HSE06 hybrid DFT predicts that a silver dopant on a silicon site (Ag_Si) in zinc-blende Si0.5Ge0.5 (an ordered alloy, charge 0, spin 1/2, about Cs symmetry, nucleus: Ag with 4 Ge at 2.47 to 2.54 Å, part of the defect, 2.53 Å from the atom with the most spin) (remark: transition-metal guests' couplings missed their lab check; not the lowest state that a search found; not HSE06's ground state; may be spin-contaminated; sensitive to the k-mesh; rough, as it's sensitive to the k-mesh) has an anisotropic ¹⁰⁷Ag hyperfine constant b (A∥ = a + 2b) of 26.5 MHz.